Simulation summary

2H-tungsten disulfide in P63/mmc, no. 194, Be_W defect
functional: DD-RSH-CAM
max. stable charge state q: 0.00 e

CuAu-ordered GaAlAs2 in P-4m2, P on Al's site, an ordered alloy
functional: hybrid DFT (HSE06)
remark: a charge may not be stable
E(2+/+) - E_VBM: 0.86 eV
E_CBM - E(2+/+): 0.99 eV
E(+/0) - E_VBM: 1.07 eV
E_CBM - E(+/0): 0.77 eV

Si3Ge:Ga (P-4m2, 12.5% of Ge sites, [Ga] = 1.5×10²¹ cm⁻³), ordered alloy, neutral dopants in a periodic supercell, undoped r2SCAN lattice parameters, without SOC
functional: TASK on r2SCAN geometries
remark: not checked against measurements
E_VBM − EF (pristine host, rigid bands, equal hole concentration): 0.479 eV
N(EF) of the undoped host with rigid bands at the same hole concentration: 5.3e+21 per eV per cm³

an NbOI2-type monolayer of NbOI2, at -2% strain along the metal-oxygen chain axis with the other axis held, relaxed from a polar start
functional: DFT (r2SCAN)
remark: not checked against measurements; it has no polar well
lattice constant along the metal-oxygen chain axis: 3.837 Å
lattice constant along the halogen-bridged axis: 7.550 Å
height difference h between the uppermost and lowermost atomic planes: 4.60 angstrom
metal dimerization (long minus short metal-metal distance across the halogen bridges): 1.289 Å
2D stress along the metal-oxygen chain axis (positive if tensile): -2.35 N/m
2D stress along the halogen-bridged axis (positive if tensile): -0.10 N/m

loss of F⁺ from gas-phase SiF(OSiH3)⁺ leaving neutral Si(OSiH3)
functional: ωB97M-V//ωB97X-D3(BJ)
remark: not checked against measurements
dissociation energy at 0 K: 14.50 eV

ilmenite silver bismuthate, at the r2SCAN equilibrium geometry
functional: PBEsol + Boltzmann transport with a constant mean free path
remark: the same calculation in r2SCAN missed its lab check
apparent carrier conc. n_Hall at 295 K (from magnitude of avg. RH): 0.357 ×10²² cm⁻³
Hall mobility at 295 K divided by the mean free path in nm: 1.33 cm2/V·s

transgranular (lattice) diffusion of Ag in fcc Cu
functional: DFT (PBEsol)
remark: the same calculation in r2SCAN missed its lab check
diffusion activation energy Q, including any defect formation: 1.92 eV

α-quartz silica in P3221, no. 154, (Al_Si + As_Si) complex, charge -1, spin 1/2, about C1 symmetry, nucleus: O with 2 Si at 1.62 Å, 4.19 Å from the atom with the most spin
functional: r2SCAN on HSE06 geometries
remark: this charge is never the stable one; in a test radical the isotropic part was over 25% off the all-electron value
isotropic part of the ¹⁷O hyperfine tensor: -4.94 MHz
¹⁷O dipolar hyperfine coupling T (A∥ = a_iso + 2T): -2.77 MHz

amorphous InGaZnO4 (cooled at 270 K/ps), Ga atom (bonded to 4 O; 3.56 Å from the defect) at an O vacancy holding one H (charge -1; as H on metal; the missing O was bonded to 2 In, 1 Ga and 1 Zn; nearest metals In at 1.9 Å, Ga at 1.9 Å, Zn at 2.0 Å, In at 2.7 Å and Ga at 3.6 Å)
functional: DFT (r2SCAN)
remark: not checked against measurements; a learned potential made the glass; it may ionize in a larger cell; metals trap two of the electrons, and in HSE06 such forms are almost never as stable as charge +1; without the cell's charged background, about 0.2 eV higher per unit of positive charge; with the core hole its sign may differ
initial-state gallium 1s core-electron binding energy minus its mean value in the film without defects: -0.05 eV
initial-state contribution to the Ga 1s binding energy shift, referenced to the same atom with no defect present: -0.14 eV

In-Ga-Zn oxide (amorphous, 2:1:2 metal atomic ratio), O atom (bonded to 2 In and 1 Ga; 3.29 Å from the defect) at an O vacancy holding one H (charge -1; as H on metal; the missing O was bonded to 2 In, 1 Ga and 1 Zn; nearest metals Zn at 1.9 Å, In at 2.0 Å, In at 2.5 Å, Ga at 2.6 Å and Zn at 3.2 Å)
functional: DFT (r2SCAN)
remark: such values missed their lab check; a learned potential made the glass; metals trap two of the electrons, and in HSE06 such forms are almost never as stable as charge +1
oxygen-17 quadrupolar coupling C_Q: 4.31 MHz
EFG asymmetry parameter η: 0.20

B2 nickel monoaluminide in Pm-3m, no. 221, Cr_Ni defect
functional: DFT (r2SCAN)
remark: not checked against measurements
diagonal component of the isotropic elastic dipole tensor, P11 = P22 = P33 (positive for lattice expansion): 6.1 eV

amorphous SiOₓ with x = 1.75 (modelled as Si40O70), one H2 molecule, at one cell's lowest site, centred 3.07 Å from the nearest atom of the undisturbed glass, closest contact H to O 2.85 Å, at rest
functional: r2SCAN+rVV10
remark: the glass is a bond-switching model
highest harmonic normal-mode frequency of the gas species with the glass network fixed: 4350 cm^-1
2nd highest harmonic frequency of the guest (host atoms fixed): 290 cm^-1
rigid-host harmonic frequency ω of guest mode 3 (in descending order of frequency): 200 cm^-1
guest harm. vib. freq. (4th highest, glass fixed): 180 cm^-1
guest harm. vib. freq. (5th highest, glass fixed): 120 cm^-1